Calculated properties

The (0 1 0) face of Ge₂STe in Cm (slab thickness = 4.0 Å) was studied in optB88-vdW, where its ionisation energy equals 5.20 eV.
The neutral point defect V_P in NbPS in Immm (cell size N_atoms = 30) was studied in PBE (remark: doubtful), where its DOS within ~0.4 eV of E_F equals 0.503 states/eV per atom.
Within PBEsol, Al2AsP in Pmc21 is found to have an E_mix (ref. AlAs and AlP, both P63mc) of 3.949 meV per atom.
When AlSb (F-43m) is measured, the smallest direct gap is 2.2 eV (Gamma-point gap). wurtzite aluminum antimonide in P6₃mc was studied in r2SCAN, where its calculated min. direct gap equals 1.393 eV.
N substituting for C (site 5 of 7) in 21R-SiC in R3m (14.3% N) was studied in PBE, where its lattice parameter a equals 3.093 Å, its c-axis lattice parameter equals 52.59 Å, its avg. dopant–NN distance (4 neighbors) equals 1.884 Å and its atomic volume change ΔΩ/Ω_0 equals -1.081 %.
Within PET-OMAD-S (machine-learned potential), the (11-20) face of Sn₂Si₃C₄Ge in P3m1 (slab thickness = 3.4 Å) is found to have a surface formation energy of 1.10 J/m².
The (10-10) face of beta-copper(I) chloride (slab thickness = 9.9 Å) was studied in PBE (remark: doubtful: the cells may differ in a second way, such as a distortion that only some of them made, so their differences needn't come from the stated change), where its surface formation energy equals -0.11 J/m².
The (100) surface of SnSiGe2 in Pmn21 (10.3 Å film, hydrogen-capped) was studied in PBE (remark: doubtful: it includes the strain energy of another functional's geometry), where its excess energy per unit surface area vs. the bulk and free H₂ molecules equals 0.276 J/m².